Computed values

the reaction ZrI4* + AlCl2* → AlCl2I* + ZrI3* on Al-terminated D023-ZrAl3(110); rev-vdW-DF2 (remark: this method missed its lab check); activation energy relative to the separately adsorbed reactants 0.39 eV
reaction Ir(MeCp)(cod)* + O* → Ir(MeCp)* + cyclo[CH(O)CH2CH2CHCHCH2CH2CH]* on Ir(100), cod: 1,5-cyclooctadiene; RPBE//rev-vdW-DF2 (remark: the path may rise further; only an estimate, as no saddle converged; further bonds break past the saddle); activation energy relative to the separately adsorbed reactants 2.02 eV
reaction Rh(MeCp)* + H* → Rh* + MeCpH* on Rh(100), MeCpH: 1-methylcyclopentadiene; RPBE//rev-vdW-DF2 (remark: a ligand is bound by another atom than usual; an adsorbate's ring lies on the surface, and has nearly left its metal; the saddle is only one stage's, and another may be higher; the barrier may be far too high, as the path may not begin at the reactant's lowest pose; DFT didn't follow the whole path); activation energy relative to the separately adsorbed reactants 1.29 eV
reaction Mo(CH2CHCH2)Cp(CO)2* + O* → Mo(CH2CHCH2)Cp(CO)* + CO2* on Mo(321) precovered with 10.8 O per nm², slab cell with a surface area of 1.67 nm²; RPBE//rev-vdW-DF2 (remark: an adsorbed state may be short-lived; it may split as it lands; the barrier may be far too high, as the path may not begin at the reactant's lowest pose; the layer rearranges into a higher form than its reference, and a lower one may exist; only an estimate, as no saddle converged); activation energy relative to the separately adsorbed reactants 3.19 eV
reaction Ru(dmpd)2* + H* → Ru(dmpd)* + Hdmpd* on Ru(0001) precovered with 5.0 H per nm², 1.59 nm² cell, Hdmpd: 2,4-dimethyl-1,3-pentadiene, dmpd: 2,4-dimethylpentadienyl; rev-vdW-DF2 (remark: this method missed its lab check on clean surfaces' barriers; the search may have missed a lower arrangement of the layer; only an estimate, as no saddle converged); activation energy relative to the separately adsorbed reactants 0.68 eV
elementary step TiF4(ads) + SiI3(ads) → TiF3(ads) + SiFI3(ads) on Si/Ti-terminated C54 TiSi2(131) (a < b < c axis setting); RPBE//rev-vdW-DF2 (remark: only an estimate, as no saddle converged); activation energy relative to the separately adsorbed reactants 1.76 eV
reaction CuCl* + Al* → AlCl* + Cu* on Al/Cu-terminated θ-CuAl2(101); optB88-vdW//rev-vdW-DF2 (remark: the same calculation in rev-vdW-DF2 missed its lab check); activation energy relative to the separately adsorbed reactants 0.34 eV
elementary step NH3* + O* → NH2* + OH* on Si/Ti-terminated Ti5Si3(0001); rev-vdW-DF2 (remark: this method missed its lab check; the program warned about an electronic state; an adsorbed atom has sunk below the surface); activation energy relative to the separately adsorbed reactants 1.90 eV